Relaxed structures from a DFT study of the reaction O-Ti(OiPr)3* + H2O → O-Ti(OH)(OiPr)2* + iPrOH (co-reactant's ligand exchange; following O-H* + Ti(OiPr)4 → O-Ti(OiPr)3* + iPrOH; the grafted Ti is bonded to two O of the surface) on hydroxylated monoclinic HfO2(-111), with 2.3 terminal OH and 2.3 bridging OH per nm²

They can include metastable forms and reference structures, such as a clean host or a free molecule. Learned potentials proposed many of the starting structures, and made any amorphous part.

A slab (C9H34Hf36O82Ti), relaxed in r2SCAN+rVV10 with the first 45 atoms held:
162
Lattice="11.8704 0 0 -4.9449 11.0328 0 0 0 30" pbc="T T F"
H 5.751 0.775 6.004
H 0.148 4.439 6
H 6.411 8.122 6.001
O 6.536 0.742 6.556
O 0.933 4.409 6.553
O 7.196 8.091 6.554
H 7.313 2.317 6.789
H 1.708 5.995 6.787
H -3.897 9.674 6.787
O 7.827 3.063 7.194
O 2.221 6.74 7.193
O -3.384 10.418 7.194
O 10.59 0.437 7.717
O 4.985 4.115 7.717
O -0.62 7.793 7.717
O 4.18 0.523 7.891
O -1.425 4.201 7.891
O 4.84 7.878 7.891
O 1.743 1.992 8.309
Hf 9.5 2.307 8.263
O 8.008 5.67 8.308
Hf 3.895 5.984 8.263
O 2.403 9.348 8.307
Hf -1.71 9.662 8.263
Hf 6.26 0.164 8.485
O 8.253 0.694 8.528
Hf 3.756 2.563 8.468
Hf 0.655 3.841 8.484
O 2.648 4.372 8.528
Hf -1.849 6.241 8.467
Hf 6.92 7.519 8.484
O -2.957 8.05 8.527
Hf 4.416 9.918 8.467
Hf 0.508 0.409 8.787
Hf 6.774 4.087 8.787
Hf 1.168 7.764 8.787
O 5.817 2.116 9.188
O 0.213 5.793 9.187
O 6.478 9.47 9.187
O -0.556 2.245 9.378
O 5.71 5.923 9.378
O 0.104 9.6 9.378
O 8.502 3.201 9.728
O 2.897 6.879 9.728
O -2.708 10.556 9.728
O 3.702 2.763 10.429
O -1.907 6.46 10.439
O 4.363 10.126 10.438
O 6.619 0.143 10.796
O 1.005 3.832 10.78
O 7.283 7.51 10.809
O 0.208 0.294 10.944
O 6.474 3.978 10.939
O 0.862 7.662 10.948
Hf 5.501 1.973 11.289
Hf -0.128 5.665 11.313
Hf 6.141 9.339 11.31
Hf -0.268 2.279 11.529
Hf 6 5.964 11.537
O 4.227 0.415 11.607
O -1.392 4.087 11.586
O 4.88 7.767 11.603
Hf 0.393 9.639 11.589
O 9.631 1.672 11.686
Hf 8.511 3.482 11.745
O 4.019 5.366 11.665
Hf 2.898 7.177 11.748
O -1.585 9.033 11.7
Hf -2.681 10.855 11.743
Hf 8.377 0.104 12.007
Hf 2.755 3.813 11.957
Hf -2.82 7.45 12.015
O 1.779 1.802 12.328
O 8.037 5.466 12.358
O 2.428 9.156 12.362
O 7.229 1.936 12.514
O 1.619 5.636 12.503
O -3.961 9.308 12.528
O 4.556 3.013 12.83
O -1.075 6.633 12.891
O 5.197 10.314 12.878
O -0.253 2.603 13.548
O 5.987 6.232 13.57
O 0.358 9.892 13.624
O 8.795 3.488 13.888
O 3.199 7.18 13.901
O -2.355 10.919 13.93
O 2.428 3.701 14.043
O -3.18 7.333 14.145
O 3.102 11.024 14.117
Hf 1.488 1.714 14.454
Hf 7.735 5.343 14.48
Hf 2.103 9.029 14.499
Hf -3.64 9.338 14.692
O 0.245 0.133 14.822
O 5.599 1.433 14.794
Hf 7.593 1.933 14.806
Hf 4.498 3.266 14.779
O -0.003 5.062 14.844
Hf 1.981 5.609 14.801
O 6.274 8.753 14.816
Hf -1.121 6.836 14.941
Hf 5.125 10.561 14.901
Hf -1.276 3.443 15.019
O 6.515 3.788 15.002
Hf 4.988 7.154 15.025
O 0.902 7.437 15.008
Hf -0.597 10.92 15.156
O 9.67 1.593 15.432
O 4.068 5.269 15.422
O -1.593 8.945 15.407
O 3.255 1.78 15.526
O 9.488 5.229 15.539
O 3.904 8.964 15.558
O 0.404 2.654 16.112
O 6.678 6.369 16.119
O 1.182 10.073 16.074
H 0.936 3.403 16.492
H 7.196 7.078 16.531
H 1.693 10.804 16.5
O 1.77 4.937 16.733
O 7.34 1.379 16.763
O -3.764 9.066 16.781
H 11.182 0.463 17.149
H 6.655 10.004 17.136
O 5.863 10.602 17.111
H 2.609 4.878 17.198
O -1.285 7.178 17.15
O -1.228 10.664 17.228
H 8.159 1.321 17.262
Ti -2.086 8.929 17.4
H -0.508 5.33 17.5
H 4.762 1.34 17.622
H 2.362 1.809 17.913
H 8.932 5.26 17.987
C -0.971 6.126 18.093
C 4.142 0.631 18.185
H 0.949 6.978 18.52
C 2.925 1.352 18.726
C -2.235 5.605 18.745
H 0.888 10.48 18.792
C 0.073 6.63 19.069
O -2.379 8.938 19.176
C 5.016 0.005 19.253
H 2.275 0.652 19.254
H -2.712 6.389 19.334
H 3.228 2.133 19.427
H -1.997 4.771 19.411
H 6.879 9.279 19.444
H 0.385 5.82 19.732
H -0.324 7.445 19.674
H 5.447 0.791 19.876
H -0.507 10.363 19.885
H 7.282 7.642 19.981
C 7.355 8.701 20.237
C -3.06 9.107 20.4
H -3.018 10.178 20.647
H 6.807 8.871 21.165
H -2.387 7.269 21.327
C -2.358 8.344 21.512
H -1.315 8.652 21.594
H -2.851 8.541 22.466

A slab (C9H34Hf36O82Ti), relaxed in r2SCAN+rVV10 with the first 45 atoms held:
162
Lattice="11.8704 0 0 -4.9449 11.0328 0 0 0 30" pbc="T T F"
H 5.751 0.775 6.004
H 0.148 4.439 6
H 6.411 8.122 6.001
O 6.536 0.742 6.556
O 0.933 4.409 6.553
O 7.196 8.091 6.554
H 7.313 2.317 6.789
H 1.708 5.995 6.787
H -3.897 9.674 6.787
O 7.827 3.063 7.194
O 2.221 6.74 7.193
O -3.384 10.418 7.194
O 10.59 0.437 7.717
O 4.985 4.115 7.717
O -0.62 7.793 7.717
O 4.18 0.523 7.891
O -1.425 4.201 7.891
O 4.84 7.878 7.891
O 1.743 1.992 8.309
Hf 9.5 2.307 8.263
O 8.008 5.67 8.308
Hf 3.895 5.984 8.263
O 2.403 9.348 8.307
Hf -1.71 9.662 8.263
Hf 6.26 0.164 8.485
O 8.253 0.694 8.528
Hf 3.756 2.563 8.468
Hf 0.655 3.841 8.484
O 2.648 4.372 8.528
Hf -1.849 6.241 8.467
Hf 6.92 7.519 8.484
O -2.957 8.05 8.527
Hf 4.416 9.918 8.467
Hf 0.508 0.409 8.787
Hf 6.774 4.087 8.787
Hf 1.168 7.764 8.787
O 5.817 2.116 9.188
O 0.213 5.793 9.187
O 6.478 9.47 9.187
O -0.556 2.245 9.378
O 5.71 5.923 9.378
O 0.104 9.6 9.378
O 8.502 3.201 9.728
O 2.897 6.879 9.728
O -2.708 10.556 9.728
O 3.7 2.76 10.43
O -1.907 6.459 10.438
O 4.362 10.123 10.439
O 6.618 0.143 10.797
O 1.005 3.831 10.781
O 7.282 7.511 10.809
O 0.208 0.294 10.944
O 6.473 3.975 10.939
O 0.862 7.662 10.946
Hf 5.501 1.972 11.289
Hf -0.128 5.665 11.313
Hf 6.141 9.339 11.312
Hf -0.268 2.278 11.531
Hf 6 5.961 11.533
O 4.227 0.415 11.613
O -1.39 4.086 11.591
O 4.881 7.767 11.612
Hf 0.392 9.639 11.59
O 9.629 1.672 11.68
Hf 8.512 3.481 11.746
O 4.018 5.365 11.662
Hf 2.897 7.178 11.745
O -1.586 9.034 11.698
Hf -2.682 10.856 11.744
Hf 8.377 0.103 12.009
Hf 2.755 3.81 11.959
Hf -2.821 7.451 12.014
O 1.776 1.8 12.336
O 8.04 5.466 12.354
O 2.425 9.156 12.362
O 7.229 1.933 12.515
O 1.621 5.637 12.501
O -3.961 9.311 12.528
O 4.557 3.013 12.83
O -1.074 6.638 12.887
O 5.203 10.326 12.88
O -0.263 2.583 13.552
O 5.985 6.205 13.565
O 0.354 9.889 13.627
O 8.792 3.492 13.886
O 3.196 7.187 13.899
O -2.371 10.915 13.937
O 2.425 3.699 14.044
O -3.182 7.327 14.144
O 3.099 11.015 14.118
Hf 1.479 1.713 14.471
Hf 7.737 5.336 14.478
Hf 2.101 9.032 14.502
Hf -3.649 9.332 14.695
O 5.597 1.429 14.796
Hf 7.593 1.931 14.802
Hf 4.498 3.264 14.778
O -0.006 5.066 14.827
Hf 1.979 5.613 14.794
O 6.267 8.738 14.77
O 0.239 0.123 14.895
Hf -1.122 6.833 14.938
Hf 5.137 10.575 14.904
Hf -1.272 3.439 15.027
O 6.515 3.784 15.01
Hf 4.988 7.146 15.005
O 0.899 7.44 15.005
Hf -0.604 10.918 15.157
O 9.663 1.591 15.411
O 4.065 5.267 15.416
O -1.599 8.942 15.41
O 3.255 1.779 15.524
O 9.489 5.226 15.541
O 3.899 8.957 15.585
O 0.425 2.694 16.093
O 6.673 6.374 16.116
O 1.178 10.075 16.079
H 0.951 3.446 16.474
H 7.201 7.085 16.513
H 1.689 10.811 16.497
O 1.768 4.967 16.733
O 7.353 1.371 16.762
O -3.776 9.024 16.781
H 6.626 9.876 17.139
O 5.724 10.296 17.138
H 8.183 1.337 17.247
H 2.61 4.897 17.192
O -1.282 7.174 17.151
O -1.243 10.659 17.224
Ti -2.092 8.918 17.398
H 5.113 9.605 17.425
H -0.519 5.32 17.501
H 4.729 1.346 17.617
H 2.32 1.79 17.905
H 8.921 5.265 17.982
C -0.977 6.119 18.093
C 4.115 0.633 18.181
H 0.949 6.953 18.522
C 2.891 1.344 18.719
C -2.246 5.605 18.742
H 0.872 10.5 18.789
C 0.069 6.614 19.071
C 4.996 0.018 19.25
H 2.246 0.641 19.249
O -2.373 8.933 19.177
H -2.72 6.392 19.33
H 3.188 2.131 19.416
H -2.015 4.77 19.407
H 6.908 9.357 19.494
H 0.372 5.803 19.736
H -0.322 7.435 19.673
H 5.42 0.81 19.87
H -0.519 10.371 19.885
H 7.272 7.695 19.992
C 7.375 8.747 20.268
C -3.028 9.114 20.413
H -2.957 10.182 20.663
H 6.845 8.913 21.208
H -2.38 7.257 21.321
C -2.33 8.329 21.512
H -1.28 8.617 21.584
H -2.808 8.531 22.472

A slab (C9H34Hf36O82Ti), relaxed in r2SCAN+rVV10 with the first 45 atoms held:
162
Lattice="11.8704 0 0 -4.9449 11.0328 0 0 0 30" pbc="T T F"
H 5.751 0.775 6.004
H 0.148 4.439 6
H 6.411 8.122 6.001
O 6.536 0.742 6.556
O 0.933 4.409 6.553
O 7.196 8.091 6.554
H 7.313 2.317 6.789
H 1.708 5.995 6.787
H -3.897 9.674 6.787
O 7.827 3.063 7.194
O 2.221 6.74 7.193
O -3.384 10.418 7.194
O 10.59 0.437 7.717
O 4.985 4.115 7.717
O -0.62 7.793 7.717
O 4.18 0.523 7.891
O -1.425 4.201 7.891
O 4.84 7.878 7.891
O 1.743 1.992 8.309
Hf 9.5 2.307 8.263
O 8.008 5.67 8.308
Hf 3.895 5.984 8.263
O 2.403 9.348 8.307
Hf -1.71 9.662 8.263
Hf 6.26 0.164 8.485
O 8.253 0.694 8.528
Hf 3.756 2.563 8.468
Hf 0.655 3.841 8.484
O 2.648 4.372 8.528
Hf -1.849 6.241 8.467
Hf 6.92 7.519 8.484
O -2.957 8.05 8.527
Hf 4.416 9.918 8.467
Hf 0.508 0.409 8.787
Hf 6.774 4.087 8.787
Hf 1.168 7.764 8.787
O 5.817 2.116 9.188
O 0.213 5.793 9.187
O 6.478 9.47 9.187
O -0.556 2.245 9.378
O 5.71 5.923 9.378
O 0.104 9.6 9.378
O 8.502 3.201 9.728
O 2.897 6.879 9.728
O -2.708 10.556 9.728
O 3.691 2.758 10.426
O -1.906 6.453 10.442
O 4.364 10.114 10.43
O 6.608 0.141 10.782
O 1.005 3.834 10.79
O 7.286 7.508 10.812
O 0.207 0.29 10.939
O 6.47 3.985 10.939
O 0.864 7.658 10.947
Hf 5.495 1.971 11.278
Hf -0.127 5.668 11.314
Hf 6.159 9.328 11.291
Hf -0.269 2.276 11.533
O 4.223 0.408 11.614
O -1.383 4.085 11.604
Hf 5.996 5.966 11.576
O 4.884 7.771 11.602
Hf 0.386 9.633 11.587
O 9.628 1.676 11.665
Hf 8.507 3.491 11.745
O 4.017 5.365 11.681
Hf 2.911 7.183 11.746
O -1.588 9.027 11.7
Hf -2.687 10.844 11.75
Hf 8.36 0.122 11.964
Hf 2.752 3.802 11.961
Hf -2.823 7.447 12.027
O 1.771 1.784 12.339
O 2.431 9.159 12.344
O 8.037 5.467 12.363
O 7.224 1.95 12.484
O 1.635 5.647 12.517
O -3.971 9.306 12.541
O 4.545 2.998 12.807
O 5.216 10.348 12.837
O -1.063 6.629 12.892
O -0.273 2.544 13.565
O 5.985 6.239 13.608
O 0.36 9.882 13.62
O 8.803 3.475 13.884
O 3.232 7.228 13.937
O 8.044 0.018 14.049
O 2.388 3.663 14.04
O -2.387 10.899 13.954
O -3.171 7.328 14.142
Hf 1.484 1.693 14.479
Hf 7.721 5.345 14.487
Hf 2.108 9.054 14.481
Hf 4.51 3.228 14.75
Hf -3.65 9.306 14.748
O 5.607 1.394 14.772
Hf 7.594 1.926 14.797
Hf 2.015 5.613 14.753
O 6.248 8.757 14.822
Hf 5.148 10.597 14.791
O 0.027 5.052 14.867
Hf -1.1 6.828 14.942
O 0.24 0.111 14.979
Hf -1.275 3.441 15.025
O 6.521 3.762 14.991
O 0.933 7.433 14.996
Hf 4.975 7.167 15.14
Hf -0.607 10.896 15.167
O 4.085 5.18 15.279
O 9.669 1.575 15.438
O -1.554 8.92 15.397
O 3.258 1.764 15.534
O 9.503 5.224 15.526
O 3.911 9.12 15.558
O 0.422 2.687 16.117
O 6.717 6.352 16.119
O 1.191 10.066 16.079
H 0.921 3.436 16.499
H 1.697 10.813 16.488
H 7.23 7.043 16.573
O 7.334 1.368 16.753
O 1.948 5.155 16.806
O -3.709 8.857 16.771
H 2.714 4.631 17.064
H 3.124 6.445 17.208
O -1.195 7.138 17.156
O 3.87 7.099 17.159
H 3.492 7.988 17.24
O -1.248 10.63 17.224
H 8.156 1.341 17.25
Ti -2.058 8.856 17.408
H -0.385 5.308 17.521
H 4.732 1.312 17.628
H 2.312 1.734 17.94
H 9.03 5.19 17.945
C -0.887 6.088 18.103
C 4.12 0.592 18.187
H 0.977 7.022 18.613
C 2.903 1.299 18.746
C -2.155 5.533 18.72
H 0.88 10.451 18.777
C 0.103 6.613 19.123
H 6.878 9.068 19.097
O -2.37 8.867 19.185
C 0.059 10.996 19.247
H 2.276 0.593 19.293
H -2.654 6.298 19.314
H 3.209 2.092 19.433
H -1.913 4.693 19.377
H -0.354 7.391 19.738
H 0.439 5.801 19.772
H 7.25 7.47 19.751
H 5.429 0.745 19.879
H -0.513 10.308 19.871
C 7.254 8.54 19.973
C -3.212 9.009 20.312
H -3.248 10.081 20.553
H 6.581 8.719 20.814
H -2.568 7.206 21.321
C -2.613 8.281 21.504
H -1.602 8.639 21.706
H -3.223 8.452 22.393

A slab (C9H34Hf36O82Ti), relaxed in r2SCAN+rVV10 with the first 45 atoms held:
162
Lattice="11.8704 0 0 -4.9449 11.0328 0 0 0 30" pbc="T T F"
H 5.751 0.775 6.004
H 0.148 4.439 6
H 6.411 8.122 6.001
O 6.536 0.742 6.556
O 0.933 4.409 6.553
O 7.196 8.091 6.554
H 7.313 2.317 6.789
H 1.708 5.995 6.787
H -3.897 9.674 6.787
O 7.827 3.063 7.194
O 2.221 6.74 7.193
O -3.384 10.418 7.194
O 10.59 0.437 7.717
O 4.985 4.115 7.717
O -0.62 7.793 7.717
O 4.18 0.523 7.891
O -1.425 4.201 7.891
O 4.84 7.878 7.891
O 1.743 1.992 8.309
Hf 9.5 2.307 8.263
O 8.008 5.67 8.308
Hf 3.895 5.984 8.263
O 2.403 9.348 8.307
Hf -1.71 9.662 8.263
Hf 6.26 0.164 8.485
O 8.253 0.694 8.528
Hf 3.756 2.563 8.468
Hf 0.655 3.841 8.484
O 2.648 4.372 8.528
Hf -1.849 6.241 8.467
Hf 6.92 7.519 8.484
O -2.957 8.05 8.527
Hf 4.416 9.918 8.467
Hf 0.508 0.409 8.787
Hf 6.774 4.087 8.787
Hf 1.168 7.764 8.787
O 5.817 2.116 9.188
O 0.213 5.793 9.187
O 6.478 9.47 9.187
O -0.556 2.245 9.378
O 5.71 5.923 9.378
O 0.104 9.6 9.378
O 8.502 3.201 9.728
O 2.897 6.879 9.728
O -2.708 10.556 9.728
O 3.702 2.763 10.429
O -1.907 6.46 10.438
O 4.363 10.126 10.437
O 6.619 0.143 10.796
O 1.005 3.832 10.779
O 7.283 7.51 10.809
O 0.208 0.295 10.944
O 6.474 3.978 10.939
O 0.863 7.662 10.947
Hf 5.501 1.972 11.29
Hf -0.127 5.665 11.313
Hf 6.141 9.339 11.31
Hf -0.268 2.28 11.529
Hf 6 5.964 11.537
O 4.227 0.415 11.607
O -1.392 4.087 11.586
O 4.88 7.767 11.603
Hf 0.393 9.639 11.589
O 9.631 1.672 11.686
Hf 8.51 3.483 11.746
O 4.02 5.366 11.666
Hf 2.898 7.177 11.748
O -1.585 9.033 11.7
Hf -2.682 10.855 11.743
Hf 8.377 0.104 12.007
Hf 2.755 3.812 11.957
Hf -2.82 7.45 12.015
O 1.779 1.802 12.328
O 8.037 5.466 12.358
O 2.428 9.155 12.362
O 7.229 1.936 12.513
O 1.619 5.636 12.503
O -3.961 9.308 12.527
O 4.556 3.013 12.83
O -1.075 6.632 12.891
O 5.198 10.314 12.877
O -0.253 2.603 13.548
O 5.987 6.231 13.57
O 0.358 9.892 13.624
O 8.796 3.489 13.888
O 3.199 7.18 13.901
O -2.355 10.919 13.93
O 2.428 3.701 14.043
O -3.18 7.333 14.144
O 3.102 11.025 14.116
Hf 1.488 1.714 14.454
Hf 7.735 5.343 14.481
Hf 2.102 9.028 14.5
Hf -3.64 9.338 14.693
O 0.245 0.134 14.822
O 5.599 1.433 14.794
Hf 7.594 1.933 14.807
Hf 4.499 3.265 14.779
O -0.003 5.062 14.845
Hf 1.983 5.609 14.801
O 6.274 8.753 14.816
Hf -1.12 6.836 14.942
Hf 5.125 10.561 14.901
Hf -1.275 3.444 15.019
O 6.515 3.788 15.003
Hf 4.988 7.154 15.025
O 0.902 7.437 15.009
Hf -0.598 10.92 15.157
O 9.669 1.594 15.432
O 4.068 5.269 15.422
O -1.593 8.945 15.407
O 3.255 1.78 15.526
O 9.488 5.229 15.54
O 3.904 8.964 15.558
O 0.405 2.654 16.112
O 6.678 6.37 16.118
O 1.182 10.073 16.074
H 0.937 3.403 16.492
H 7.195 7.078 16.533
H 1.693 10.804 16.5
O 1.773 4.935 16.732
O 7.339 1.377 16.763
O -3.766 9.065 16.78
H 11.18 0.462 17.15
O -1.284 7.18 17.15
H 6.654 10.004 17.137
O 5.862 10.601 17.11
H 2.613 4.877 17.198
O -1.228 10.664 17.227
H 8.157 1.32 17.264
Ti -2.087 8.929 17.4
H -0.486 5.34 17.498
H 4.753 1.345 17.626
H 2.353 1.807 17.915
H 8.958 5.244 18.003
C -0.953 6.133 18.092
C 4.135 0.632 18.187
H 0.958 7.012 18.503
C 2.913 1.346 18.728
C -2.207 5.6 18.755
H 0.887 10.49 18.796
C 0.093 6.648 19.059
H 2.263 0.638 19.246
O -2.381 8.936 19.175
C 5.01 0.008 19.256
H -2.689 6.381 19.343
H 3.21 2.122 19.437
H -1.955 4.773 19.423
H 6.873 9.24 19.447
H 0.424 5.841 19.716
H -0.311 7.456 19.671
H 5.435 0.795 19.883
H -0.51 10.361 19.885
H 7.3 7.611 19.991
C 7.358 8.672 20.242
C -3.062 9.099 20.401
H -3.035 10.171 20.644
H 6.81 8.839 21.171
H -2.36 7.273 21.331
C -2.346 8.349 21.513
H -1.307 8.672 21.591
H -2.839 8.542 22.468

A slab (C6H26Hf36O81Ti), relaxed in r2SCAN+rVV10 with the first 45 atoms held:
150
Lattice="11.8704 0 0 -4.9449 11.0328 0 0 0 30" pbc="T T F"
H 5.751 0.775 6.004
H 0.148 4.439 6
H 6.411 8.122 6.001
O 6.536 0.742 6.556
O 0.933 4.409 6.553
O 7.196 8.091 6.554
H 7.313 2.317 6.789
H 1.708 5.995 6.787
H -3.897 9.674 6.787
O 7.827 3.063 7.194
O 2.221 6.74 7.193
O -3.384 10.418 7.194
O 10.59 0.437 7.717
O 4.985 4.115 7.717
O -0.62 7.793 7.717
O 4.18 0.523 7.891
O -1.425 4.201 7.891
O 4.84 7.878 7.891
O 1.743 1.992 8.309
Hf 9.5 2.307 8.263
O 8.008 5.67 8.308
Hf 3.895 5.984 8.263
O 2.403 9.348 8.307
Hf -1.71 9.662 8.263
Hf 6.26 0.164 8.485
O 8.253 0.694 8.528
Hf 3.756 2.563 8.468
Hf 0.655 3.841 8.484
O 2.648 4.372 8.528
Hf -1.849 6.241 8.467
Hf 6.92 7.519 8.484
O -2.957 8.05 8.527
Hf 4.416 9.918 8.467
Hf 0.508 0.409 8.787
Hf 6.774 4.087 8.787
Hf 1.168 7.764 8.787
O 5.817 2.116 9.188
O 0.213 5.793 9.187
O 6.478 9.47 9.187
O -0.556 2.245 9.378
O 5.71 5.923 9.378
O 0.104 9.6 9.378
O 8.502 3.201 9.728
O 2.897 6.879 9.728
O -2.708 10.556 9.728
O 3.698 2.764 10.43
O -1.912 6.45 10.437
O 4.365 10.119 10.435
O 6.609 0.145 10.789
O 1.005 3.825 10.785
O 7.285 7.508 10.804
O 0.209 0.292 10.943
O 6.473 3.98 10.937
O 0.863 7.662 10.946
Hf 5.492 1.976 11.289
Hf -0.125 5.663 11.309
Hf 6.156 9.329 11.293
Hf -0.268 2.276 11.536
Hf 6 5.96 11.543
O 4.222 0.415 11.613
O -1.385 4.081 11.606
O 4.887 7.771 11.61
Hf 0.388 9.637 11.59
O 9.625 1.672 11.668
Hf 8.511 3.485 11.747
O 4.023 5.366 11.669
Hf 2.902 7.179 11.747
O -1.588 9.035 11.701
Hf -2.686 10.853 11.751
Hf 8.358 0.116 11.98
Hf 2.754 3.808 11.965
Hf -2.821 7.449 12.018
O 1.775 1.795 12.347
O 8.036 5.463 12.366
O 2.431 9.157 12.352
O 7.225 1.943 12.501
O 1.63 5.638 12.496
O -3.967 9.306 12.537
O 4.555 3.015 12.833
O -1.072 6.639 12.866
O 5.212 10.344 12.85
O -0.279 2.53 13.566
O 5.988 6.224 13.579
O 0.369 9.91 13.618
O 8.797 3.479 13.896
O 3.216 7.198 13.907
O 2.422 3.692 14.05
O -2.387 10.909 13.954
O -3.17 7.318 14.144
O 3.099 11.03 14.079
Hf 1.476 1.702 14.491
Hf 7.741 5.337 14.497
Hf 2.107 9.041 14.494
Hf -3.638 9.315 14.737
O 5.595 1.429 14.79
Hf 7.59 1.926 14.806
Hf 4.495 3.263 14.784
O -0.006 5.041 14.773
Hf 1.982 5.614 14.792
O 6.27 8.754 14.787
Hf 5.144 10.567 14.808
Hf -1.104 6.812 14.916
O 0.909 7.436 14.947
O 0.238 0.106 14.982
Hf -1.271 3.428 15.036
O 6.512 3.785 15.005
Hf 4.995 7.153 15.03
Hf -0.603 10.916 15.162
O 9.665 1.556 15.434
O 4.058 5.268 15.423
O -1.54 8.926 15.378
O 3.256 1.777 15.534
O 9.497 5.213 15.566
O 3.929 9.015 15.56
O 0.425 2.702 16.103
O 6.685 6.381 16.119
O 1.178 10.073 16.073
H 0.939 3.467 16.479
H 7.211 7.1 16.515
H 1.685 10.802 16.508
O 1.711 5 16.728
O 7.329 1.381 16.761
O -3.692 8.852 16.763
O -1.115 7.155 17.077
H 2.524 4.95 17.237
O -1.277 10.647 17.226
H 8.148 1.345 17.263
Ti -2.028 8.862 17.367
H 4.471 1.424 17.722
H -1.141 6.46 17.739
H 2.009 1.512 18.023
C 3.955 0.609 18.243
C 2.65 1.121 18.815
H 0.847 10.671 18.809
H 8.522 6.149 19.072
O -2.262 8.584 19.133
H 6.976 8.194 19.176
C 4.892 0.029 19.284
H 2.125 0.312 19.33
H 2.842 1.919 19.535
H -0.543 10.26 19.838
H 5.187 0.812 19.985
H -1.859 6.136 20.049
C 8.969 6.46 20.021
C 7.434 8.459 20.131
C -2.998 7.972 20.169
H 7.393 9.543 20.238
H 8.436 5.958 20.83
H 6.854 8.007 20.939
H -2.535 8.269 21.12

A slab (C6H26Hf36O81Ti), relaxed in r2SCAN+rVV10 with the first 45 atoms held:
150
Lattice="11.8704 0 0 -4.9449 11.0328 0 0 0 30" pbc="T T F"
H 5.751 0.775 6.004
H 0.148 4.439 6
H 6.411 8.122 6.001
O 6.536 0.742 6.556
O 0.933 4.409 6.553
O 7.196 8.091 6.554
H 7.313 2.317 6.789
H 1.708 5.995 6.787
H -3.897 9.674 6.787
O 7.827 3.063 7.194
O 2.221 6.74 7.193
O -3.384 10.418 7.194
O 10.59 0.437 7.717
O 4.985 4.115 7.717
O -0.62 7.793 7.717
O 4.18 0.523 7.891
O -1.425 4.201 7.891
O 4.84 7.878 7.891
O 1.743 1.992 8.309
Hf 9.5 2.307 8.263
O 8.008 5.67 8.308
Hf 3.895 5.984 8.263
O 2.403 9.348 8.307
Hf -1.71 9.662 8.263
Hf 6.26 0.164 8.485
O 8.253 0.694 8.528
Hf 3.756 2.563 8.468
Hf 0.655 3.841 8.484
O 2.648 4.372 8.528
Hf -1.849 6.241 8.467
Hf 6.92 7.519 8.484
O -2.957 8.05 8.527
Hf 4.416 9.918 8.467
Hf 0.508 0.409 8.787
Hf 6.774 4.087 8.787
Hf 1.168 7.764 8.787
O 5.817 2.116 9.188
O 0.213 5.793 9.187
O 6.478 9.47 9.187
O -0.556 2.245 9.378
O 5.71 5.923 9.378
O 0.104 9.6 9.378
O 8.502 3.201 9.728
O 2.897 6.879 9.728
O -2.708 10.556 9.728
O 3.697 2.764 10.43
O -1.912 6.45 10.437
O 4.365 10.119 10.435
O 6.609 0.145 10.789
O 1.005 3.825 10.785
O 7.285 7.508 10.804
O 0.209 0.292 10.943
O 6.473 3.98 10.937
O 0.862 7.662 10.946
Hf 5.492 1.976 11.289
Hf -0.125 5.663 11.309
Hf 6.156 9.329 11.293
Hf -0.268 2.276 11.536
Hf 6 5.96 11.543
O 4.221 0.415 11.613
O -1.385 4.081 11.606
O 4.887 7.771 11.609
Hf 0.388 9.637 11.59
O 9.624 1.672 11.668
Hf 8.511 3.485 11.747
O 4.023 5.366 11.669
Hf 2.902 7.179 11.747
O -1.589 9.035 11.701
Hf -2.687 10.852 11.751
Hf 8.358 0.116 11.98
Hf 2.754 3.809 11.965
Hf -2.821 7.449 12.019
O 1.775 1.795 12.347
O 8.036 5.463 12.366
O 2.431 9.157 12.352
O 7.224 1.943 12.501
O 1.63 5.638 12.495
O -3.968 9.306 12.538
O 4.555 3.016 12.832
O -1.072 6.639 12.866
O 5.212 10.344 12.85
O -0.279 2.529 13.566
O 5.988 6.225 13.579
O 0.369 9.909 13.618
O 8.797 3.479 13.896
O 3.216 7.198 13.907
O 2.421 3.692 14.049
O -2.387 10.907 13.955
O -3.17 7.319 14.144
O 3.099 11.03 14.079
Hf 1.475 1.702 14.49
Hf 7.741 5.338 14.497
Hf 2.107 9.041 14.494
Hf -3.638 9.314 14.74
O 5.595 1.429 14.79
Hf 7.589 1.925 14.806
Hf 4.495 3.263 14.783
O -0.006 5.041 14.772
Hf 1.982 5.613 14.791
O 6.27 8.754 14.788
Hf 5.144 10.567 14.808
Hf -1.104 6.811 14.916
O 0.91 7.436 14.947
O 0.238 0.106 14.984
Hf -1.272 3.428 15.035
O 6.512 3.785 15.003
Hf 4.995 7.153 15.03
Hf -0.603 10.916 15.162
O 9.665 1.556 15.435
O 4.057 5.268 15.422
O -1.54 8.926 15.38
O 3.255 1.777 15.532
O 9.498 5.214 15.564
O 3.929 9.016 15.56
O 0.424 2.702 16.103
O 6.683 6.38 16.118
O 1.178 10.072 16.073
H 0.939 3.467 16.479
H 7.207 7.093 16.526
H 1.685 10.801 16.508
O 1.71 5.002 16.729
O 7.329 1.38 16.761
O -3.691 8.848 16.766
O -1.109 7.154 17.083
H 2.524 4.952 17.237
O -1.281 10.648 17.22
H 8.15 1.345 17.261
Ti -2.027 8.856 17.368
H 4.398 1.451 17.719
H -1.105 6.46 17.746
H 1.942 1.461 18.016
C 3.913 0.617 18.239
C 2.59 1.085 18.808
H 0.837 10.743 18.804
O -2.243 8.657 19.141
C 4.872 0.075 19.28
H 2.086 0.259 19.316
H 7.443 7.116 19.387
H 2.755 1.885 19.533
H 7.028 8.83 19.48
H -0.533 10.294 19.842
H 5.144 0.873 19.974
C 7.498 8.007 20.017
C -2.922 8.332 20.33
H -2.237 6.292 20.4
H 6.939 7.818 20.936
C -2.202 7.188 21.024
H -2.882 9.222 20.977
H -1.159 7.445 21.205
H -2.678 6.957 21.979
